DFT results

an ordered Si1.5Ge0.5C(100) slab (I-4m2) (slab thickness = 8.1 Å) was studied in DFT-PBEsol, where its average nearest-neighbour interatomic distance equals 1.955 Å, its slab thickness d between the centres of the outermost atoms equals 8.108 Å and its min. internuclear distance equals 1.811 Å.
Within PBE+D3(BJ), a 2D sheet of ordered MoSe0.5S1.5 (Cm) (1 ML) is found to have an average nearest-neighbour interatomic distance of 2.421 Å, a thickness excluding van der Waals radii of 3.463 Å, a unit cell dimension a of 6.362 Å and a unit-cell parameter b of 11.02 Å.
Within DFT-PBE, a Ta2NbGe6(001) slab (C222) (slab thickness = 13.6 Å) is found to have an average nearest-neighbour interatomic distance of 2.624 Å, a slab thickness d between the centres of the outermost atoms of 11.80 Å and a min. internuclear distance of 2.576 Å.
Within DFT-PBE, a MoP2(100) slab (C2/m) (slab thickness = 7.4 Å) is found to have an average nearest-neighbour interatomic distance of 2.420 Å, a slab thickness d between the centres of the outermost atoms of 5.631 Å and a min. internuclear distance of 2.283 Å.
Within DFT-PBEsol, a Ni2Cu(100) slab (I4/mmm) (slab thickness = 3.7 Å) is found to have an average nearest-neighbour interatomic distance of 2.351 Å, a slab thickness d between the centres of the outermost atoms of 2.484 Å and a min. internuclear distance of 2.250 Å.
Within DFT (LDA), a r-TiAl2(001) slab (slab thickness = 6.0 Å) is found to have an average nearest-neighbour interatomic distance of 2.692 Å, a slab thickness d between the centres of the outermost atoms of 4.157 Å and a min. internuclear distance of 2.655 Å.
Within PBE+D3(BJ), a 2D sheet of ordered SnS1.5Se0.5 (Pm) (2 layers thick) is found to have an average nearest-neighbour interatomic distance of 2.607 Å, a thickness excluding van der Waals radii of 9.002 Å and a mean interlayer distance of 5.892 Å.
a B4N3P(010) slab (Cm) (slab thickness = 4.1 Å) was studied in DFT-r2SCAN, where its average nearest-neighbour interatomic distance equals 1.559 Å, its slab thickness d between the centres of the outermost atoms equals 3.648 Å and its min. internuclear distance equals 1.450 Å.
A 2D sheet of BiSbS3 (Cm) (2 layers thick) was studied in PBE+D3(BJ), where its average nearest-neighbour interatomic distance equals 2.561 Å, its thickness excluding van der Waals radii equals 15.51 Å and its mean interlayer distance equals 8.923 Å.
A sheet of In2Te3 (R-3m) (1 layer) was studied in PBE+D3(BJ), where its average nearest-neighbour interatomic distance equals 2.923 Å, its thickness excluding van der Waals radii equals 7.061 Å and its unit cell dimension a equals 4.189 Å.
a theta-Al2O3(100) slab (slab thickness = 5.7 Å) was studied in DFT-PBEsol, where its average nearest-neighbour interatomic distance equals 1.789 Å, its slab thickness d between the centres of the outermost atoms equals 3.902 Å and its min. internuclear distance equals 1.771 Å.
Within DFT-PBEsol, a TiSi(010) slab (Cmmm) (slab thickness = 4.1 Å) is found to have an average nearest-neighbour interatomic distance of 2.600 Å, a slab thickness d between the centres of the outermost atoms of 2.079 Å and a min. internuclear distance of 2.580 Å.
Within DFT-PBEsol, a Li2Ga(010) slab (Cmcm) (slab thickness = 18.7 Å) is found to have an average nearest-neighbour interatomic distance of 2.657 Å, a slab thickness d between the centres of the outermost atoms of 18.07 Å and a min. internuclear distance of 2.586 Å.
The (100) surface of AlNO4 (P21) (11.6 Å film) was studied in DFT-PBEsol, where its average nearest-neighbour interatomic distance equals 1.408 Å, its slab thickness d between the centres of the outermost atoms equals 12.40 Å and its min. internuclear distance equals 1.190 Å.
A film, in (100) orientation, of Ba2SnPbO6 (approx. thickness 9 Å, Se instead of the outermost O) was studied in DFT-PBEsol, where its average nearest-neighbour interatomic distance equals 2.253 Å, its thickness excluding van der Waals radii equals 10.06 Å and its separation between a replacement atom and the closest atom in the rest of the thin film equals 2.477 Å.
an AlNbN2(11-20) slab (R-3m) (slab thickness = 7.2 Å) was studied in DFT (LDA), where its average nearest-neighbour interatomic distance equals 2.000 Å, its slab thickness d between the centres of the outermost atoms equals 5.718 Å and its min. internuclear distance equals 1.932 Å.
A film, in (110) orientation, of TaC (approx. thickness 8 Å, Ti instead of the outermost Ta) was studied in DFT-PBEsol, where its average nearest-neighbour interatomic distance equals 2.107 Å, its thickness excluding van der Waals radii equals 6.144 Å and its separation between a replacement atom and the closest atom in the rest of the thin film equals 2.044 Å.
an ordered AlP0.5Sb0.5(11-20) slab (R3m) (slab thickness = 18.5 Å) was studied in DFT-PBEsol, where its average nearest-neighbour interatomic distance equals 2.434 Å, its slab thickness d between the centres of the outermost atoms equals 17.53 Å and its min. internuclear distance equals 2.327 Å.
Within DFT (LDA), a rocksalt PbS(001) slab (Fm-3m) (slab thickness = 11.7 Å) is found to have an average nearest-neighbour interatomic distance of 2.712 Å, a slab thickness d between the centres of the outermost atoms of 8.649 Å and a min. internuclear distance of 2.705 Å.
The (010) surface of Hf3CN2 (Immm) (4.6 Å film) was studied in DFT-PBE, where its average nearest-neighbour interatomic distance equals 2.203 Å, its slab thickness d between the centres of the outermost atoms equals 2.380 Å and its min. internuclear distance equals 2.193 Å.
Within DFT-PBE, the (11-20) surface of ZrTiN2 (P-6m2) (7.7 Å film) is found to have an average nearest-neighbour interatomic distance of 2.081 Å, a slab thickness d between the centres of the outermost atoms of 6.237 Å and a min. internuclear distance of 1.974 Å.
Within DFT-PBEsol, a PdNiSi(11-20) slab (P3m1) (slab thickness = 7.9 Å) is found to have an average nearest-neighbour interatomic distance of 2.327 Å, a slab thickness d between the centres of the outermost atoms of 6.552 Å and a min. internuclear distance of 2.247 Å.
a Pb3CdS4(11-20) slab (R-3m) (slab thickness = 4.2 Å) was studied in DFT-PBE, where its average nearest-neighbour interatomic distance equals 2.661 Å, its slab thickness d between the centres of the outermost atoms equals 2.186 Å and its min. internuclear distance equals 2.602 Å.
a Ga2Al2As3Sb(11-20) slab (R3m) (slab thickness = 8.2 Å) was studied in DFT-PBEsol, where its average nearest-neighbour interatomic distance equals 2.465 Å, its slab thickness d between the centres of the outermost atoms equals 7.257 Å and its min. internuclear distance equals 2.428 Å.